formula	space group	functional	remark	result
ordered GeSe1.5S0.5	Cm	r²SCAN+rVV10	-	maximum phonon frequency 415 cm-1; highest longitudinal-optic mode frequency at the Brillouin zone centre 415 cm-1; average phonon frequency 177 cm-1; first-moment Debye temperature 339 K; width of the widest forbidden frequency range between phonon bands 46 cm-1; vibrational zero-point energy 32.9 meV per atom
Ag2InGaTe2Se2	C2	r²SCAN+rVV10	-	maximum phonon frequency 241 cm-1; highest longitudinal-optic mode frequency at the Brillouin zone centre 241 cm-1; average phonon frequency 119 cm-1; first-moment Debye temperature 228 K; width of the widest forbidden frequency range between phonon bands 8 cm-1; vibrational zero-point energy 22.1 meV per atom
Sr8V6O19	C2	r²SCAN+U	-	maximum phonon frequency 878 cm-1; highest longitudinal-optic mode frequency at the Brillouin zone centre 876 cm-1; average phonon frequency 315 cm-1; first-moment Debye temperature 605 K; width of the widest forbidden frequency range between phonon bands 97 cm-1; vibrational zero-point energy 58.6 meV per atom
Pt3CrO8	P63mc	DFT (r2SCAN)	may be too low, without LO-TO splitting	maximum phonon frequency 641 cm-1
Sm2Zn(SO4)2(TeO3)2	P-1	DFT (r2SCAN)	-	maximum phonon frequency 1228 cm-1; highest longitudinal-optic mode frequency at the Brillouin zone centre 1228 cm-1; average phonon frequency 419 cm-1; first-moment Debye temperature 805 K; width of the widest forbidden frequency range between phonon bands 198 cm-1; vibrational zero-point energy 78.0 meV per atom
In2P2O7	P21/c	DFT (r2SCAN)	-	maximum phonon frequency 1254 cm-1; highest longitudinal-optic mode frequency at the Brillouin zone centre 1254 cm-1
pyroxene CaZnGe2O6	-	DFT (r2SCAN)	-	maximum phonon frequency 891 cm-1; highest longitudinal-optic mode frequency at the Brillouin zone centre 872 cm-1; average phonon frequency 374 cm-1; first-moment Debye temperature 717 K; width of the widest forbidden frequency range between phonon bands 159 cm-1; vibrational zero-point energy 69.5 meV per atom
Li3LaAs2	P-3m1	DFT (r2SCAN)	-	maximum phonon frequency 433 cm-1; highest longitudinal-optic mode frequency at the Brillouin zone centre 412 cm-1; average phonon frequency 220 cm-1; first-moment Debye temperature 423 K; width of the widest forbidden frequency range between phonon bands 44 cm-1; vibrational zero-point energy 41.0 meV per atom
Cu2TiS3	C2/m	DFT (r2SCAN)	-	maximum phonon frequency 408 cm-1; highest longitudinal-optic mode frequency at the Brillouin zone centre 404 cm-1; average phonon frequency 215 cm-1; first-moment Debye temperature 413 K; width of the widest forbidden frequency range between phonon bands 0 cm-1; vibrational zero-point energy 40.0 meV per atom
GaTiSbO6	P42nm	DFT (r2SCAN)	-	maximum phonon frequency 805 cm-1; average phonon frequency 400 cm-1; first-moment Debye temperature 767 K; width of the widest forbidden frequency range between phonon bands 0 cm-1; vibrational zero-point energy 74.3 meV per atom; isochoric specific heat capacity (298 K) 0.486 J g⁻¹ K⁻¹
PbSeO4	P21/c	DFT (r2SCAN)	-	maximum phonon frequency 921 cm-1; highest longitudinal-optic mode frequency at the Brillouin zone centre 921 cm-1; average phonon frequency 343 cm-1; first-moment Debye temperature 659 K; width of the widest forbidden frequency range between phonon bands 329 cm-1; vibrational zero-point energy 63.9 meV per atom
Fe2(PO4)3	R-3c	r²SCAN+U	may be too low, without LO-TO splitting	maximum phonon frequency 1062 cm-1